Computed values

We ran ωB97X-D3(BJ) on gaseous MnH2⁺ (quintet, rearranged, cation of: manganese dihydride) and found that its shortest Mn-H distance is 1.757 Å and its H-Mn-H angle is 27 degrees.